First-principles data

Formula, Functional, Remark, Result
a single Ir adatom at a B step (with a triangular microfacet) of Ir(111), transition-state theory on r²SCAN+rVV10, this method missed its lab check on barriers, per-path rate constant for adatom hopping on the terrace at 25 °C 1.7e+06 s⁻¹; per-path rate constant for adatom hopping on the terrace at 100 °C 2.9e+07 s⁻¹; per-path rate constant for adatom hopping on the terrace at 250 °C 7.4e+08 s⁻¹; per-path rate constant for adatom hopping on the terrace at 400 °C 4.5e+09 s⁻¹
"Mo self-adatom at a close-packed step on Mo(110), In impurities filling alternate edge positions", transition-state theory on PBEsol with r²SCAN+rVV10's prefactor, "the same calculation in r2SCAN+rVV10 missed its lab check on barriers; the adatom is metastable, as it's lower once it enters or rearranges the surface; the added element's arrangement is assumed", per-path rate constant for adatom hopping on the terrace at 25 °C 100 s⁻¹; per-path rate constant for adatom hopping on the terrace at 100 °C 12000 s⁻¹; per-path rate constant for adatom hopping on the terrace at 250 °C 2.6e+06 s⁻¹; per-path rate constant for adatom hopping on the terrace at 400 °C 5.3e+07 s⁻¹
single Cu adatom at an A-type step on Cu(111) with W in every other edge site, transition-state theory on r²SCAN+rVV10 with PBEsol's prefactor, "this method missed its lab check on barriers; the slab's magnetism may be an artefact; the added element's arrangement is assumed; only a scale, as the barrier is under 3 kT", per-path rate constant for adatom hopping on the terrace at 25 °C 1.4e+11 s⁻¹; per-path rate constant for adatom hopping on the terrace at 100 °C 2.4e+11 s⁻¹; per-path rate constant for adatom hopping on the terrace at 250 °C 4.5e+11 s⁻¹; per-path rate constant for adatom hopping on the terrace at 400 °C 6.3e+11 s⁻¹
"one Ti adatom at the A step of Ru(0001), the step with a square microfacet", transition-state theory on r²SCAN+rVV10 with PBEsol's prefactor, this method missed its lab check on barriers; the slab's magnetism may be an artefact, per-path rate constant for adatom hopping on the terrace at 25 °C 5.7e+06 s⁻¹; per-path rate constant for adatom hopping on the terrace at 100 °C 8.5e+07 s⁻¹; per-path rate constant for adatom hopping on the terrace at 250 °C 1.9e+09 s⁻¹; per-path rate constant for adatom hopping on the terrace at 400 °C 1.1e+10 s⁻¹
adsorbed Mo monomer at a type-B step (triangular microfacet) on Rh(111), transition-state theory on r²SCAN+rVV10 with PBEsol's prefactor, "this method missed its lab check on barriers; the adatom is metastable, as it's lower once it enters or rearranges the surface; the slab's magnetism may be an artefact", per-path rate constant for adatom hopping on the terrace at 25 °C 110000 s⁻¹; per-path rate constant for adatom hopping on the terrace at 100 °C 3.6e+06 s⁻¹; per-path rate constant for adatom hopping on the terrace at 250 °C 1.8e+08 s⁻¹; per-path rate constant for adatom hopping on the terrace at 400 °C 1.6e+09 s⁻¹
adsorbed Al monomer at a type-B step (triangular microfacet) on Co(0001), transition-state theory on r²SCAN+rVV10 with RPBE's prefactor, this method missed its lab check on barriers, per-path rate constant for adatom hopping on the terrace at 25 °C 1.2e+10 s⁻¹; per-path rate constant for adatom hopping on the terrace at 100 °C 3.5e+10 s⁻¹
single Al adatom at a B-type step on Al(111), transition-state theory on PBEsol with r²SCAN+rVV10's prefactor, the same calculation in r2SCAN+rVV10 missed its lab check on barriers, per-path rate constant for adatom hopping on the terrace at 25 °C 1.6e+11 s⁻¹
"one Cu adatom at the A step of Pt(111), the step with a square microfacet", transition-state theory on RPBE with PBEsol's prefactor, the same calculation in r2SCAN+rVV10 missed its lab check on barriers, per-path rate constant for adatom hopping on the terrace at 25 °C 4e+09 s⁻¹; per-path rate constant for adatom hopping on the terrace at 100 °C 1.5e+10 s⁻¹; per-path rate constant for adatom hopping on the terrace at 250 °C 6.3e+10 s⁻¹